r²SCAN predicts that Pd₄ZnAl₃(112̄0) surface (R3̄m) (remark: on (11−20), S next to Al and Pd, H to Pd and Zn) has a r2SCAN dissociative adsorption energy of H₂S (adjacent fragments) of -0.83 eV.
r²SCAN gives the (101) surface of Ni2HfSi (Pnma) (remark: on (101), S next to Hf and Ni, H to Si) a r2SCAN dissociative adsorption energy of H₂S (adjacent fragments) of -2.57 eV.
r²SCAN predicts that PdGeSb(001) surface (Pbca) (remark: on (001), S next to Ge and Pd, H to Pd) has a r2SCAN dissociative adsorption energy of H₂S (adjacent fragments) of -0.70 eV.
r²SCAN predicts that beta1-NiZn(101) surface (remark: on (101), next to Ni) has a r2SCAN dissociative adsorption energy of H₂S (adjacent fragments) of -1.53 eV.
r²SCAN predicts that Sc₄Ni₃Ru(104) surface (P4/mmm) (remark: on (104), S next to Ru and Sc, H to Ni and Sc) has a r2SCAN dissociative adsorption energy of H₂S (adjacent fragments) of -3.09 eV.
r²SCAN gives the (100) surface of A15 V3Pd (Pm-3n) (remark: on the V2Pd side of (100), S next to Pd and V, H to V) a r2SCAN dissociative adsorption energy of H₂S (adjacent fragments) of -3.03 eV.
r²SCAN gives LuPd₂Ge(101) surface (Pnma) (remark: on (101), next to Lu and Pd) a r2SCAN dissociative adsorption energy of H₂S (adjacent fragments) of -2.17 eV.
r²SCAN gives GdPd₃(111) surface (Pm3̄m) (remark: on (111), next to Gd and Pd) a r2SCAN dissociative adsorption energy of H₂S (adjacent fragments) of -1.91 eV.
r²SCAN gives the (121) surface of FePd4 (I4/m) (remark: on (121), next to Fe and Pd) a r2SCAN dissociative adsorption energy of H₂S (adjacent fragments) of -1.47 eV.